DFT results

Q: What does r2SCAN+rVV10 give for NaTi4Te8 [R-3m]?
A: The computed energy gap is 0.00 eV.

Q: What does hybrid DFT (HSE06) give for Bi24V2O41 [P222]?
A: The computed energy gap is 2.93 eV.

Task: estimate the hybrid DFT (HSE06) result for Hf2TiO6 [#136].
Answer: computed energy gap 4.31 eV

Task: estimate the hybrid DFT (HSE06) result for AuSc3O6 [P-1].
Answer: computed energy gap 3.49 eV